Crystal & Case & Functional & Remark & Result \\
\hline
Ru(0001) fully covered with fcc-site H & surface Ru atom (bonded to 3 H and 9 Ru, and to Zr of the adsorbate; level with the adsorbate-free surface's top heavy atom) beside intact adsorbed Zr(NMe2)4, coverage 0.99 per nm² & r2SCAN ΔSCF on r2SCAN+rVV10 geometries & its lab check passed, but had no case like this; partly dissociated, with a bond stretched by over 18%; a bond of the surface opens & binding energy Eb of the ruthenium 3d5/2 level with respect to the Fermi energy after calibration to one experimental line 279.82 eV; XPS chemical shift of Ru 3d5/2 from the substrate component -0.18 eV; initial-state component of the Ru 3d5/2 binding energy shift with respect to the substrate line -0.09 eV; Ru 3d5/2 final-state shift vs. the substrate line -0.09 eV \\
bare RuAl(110) & surface Ru atom (bonded to 6 Al and 4 Ru, and to Zr of the adsorbate; 0.2 Å below the adsorbate-free surface's top heavy atom) beside intact adsorbed ZrCl4, coverage 1.00 per nm² & RPBE ΔSCF on r2SCAN+rVV10 geometries & its lab check passed, but had no case like this; its calibration, in a metal, may not carry over & binding energy Eb of the ruthenium 3d5/2 level with respect to the Fermi energy after calibration to one experimental line 278.97 eV \\